Sn2SBrCl (P2/c) by hybrid DFT (HSE06) => computed band gap 1.42 eV
Mg3Ni2Sn3 (Cmcm) by DFT (r2SCAN) => resistivity times mean free path along worst axis 19.5 ×10⁻¹⁶ Ω m²